crystal & method & remark & result \\
\hline
amorphous Ge$_{14.29}$Te$_{85.71}$ (at.%) & r2SCAN+rVV10 & a learned potential made the glass; this method failed its lab check; its conductivities tend to be low & vibrational thermal conductivity at 100 K in the Allen–Feldman model 0.125 W/m·K; vibrational thermal conductivity at 150 K in the Allen–Feldman model 0.128 W/m·K; vibrational thermal conductivity at 200 K in the Allen–Feldman model 0.130 W/m·K; vibrational thermal conductivity at 250 K in the Allen–Feldman model 0.130 W/m·K; vibrational thermal conductivity at 400 K in the Allen–Feldman model 0.131 W/m·K; vibrational thermal conductivity at 500 K in the Allen–Feldman model 0.131 W/m·K \\
amorphous (SiO$_{2}$)$_{0.645}$(B$_{2}$O$_{3}$)$_{0.29}$(TiO$_{2}$)$_{0.065}$ & r2SCAN+rVV10 & a learned potential made the glass; the cells have voids; this method failed its lab check; its conductivities tend to be low & vibrational thermal conductivity at 100 K in the Allen–Feldman model 0.375 W/m·K; vibrational thermal conductivity at 150 K in the Allen–Feldman model 0.505 W/m·K; vibrational thermal conductivity at 200 K in the Allen–Feldman model 0.599 W/m·K; vibrational thermal conductivity at 250 K in the Allen–Feldman model 0.670 W/m·K; vibrational thermal conductivity at 400 K in the Allen–Feldman model 0.808 W/m·K; vibrational thermal conductivity at 500 K in the Allen–Feldman model 0.863 W/m·K \\
amorphous Si$_{12}$Sb$_{19}$Te$_{28}$Se$_{41}$ (at.%) & r2SCAN+rVV10 & a learned potential made the glass; this method failed its lab check; its conductivities tend to be low & vibrational thermal conductivity at 600 K in the Allen–Feldman model 0.132 W/m·K \\
amorphous Ge$_{10}$Se$_{90}$ (at.%) & r2SCAN+rVV10 & a learned potential made the glass; this method failed its lab check; its conductivities tend to be low & vibrational thermal conductivity at 100 K in the Allen–Feldman model 0.120 W/m·K; vibrational thermal conductivity at 150 K in the Allen–Feldman model 0.125 W/m·K; vibrational thermal conductivity at 200 K in the Allen–Feldman model 0.128 W/m·K; vibrational thermal conductivity at 250 K in the Allen–Feldman model 0.129 W/m·K; vibrational thermal conductivity at 400 K in the Allen–Feldman model 0.130 W/m·K; vibrational thermal conductivity at 500 K in the Allen–Feldman model 0.131 W/m·K \\